Compound	Space group	Functional	Electronic DOS in a window of about ±0.4 eV centered on the Fermi energy [states/eV per atom]
Sn₃PdSr	I4mm	hybrid DFT (HSE06)	0.272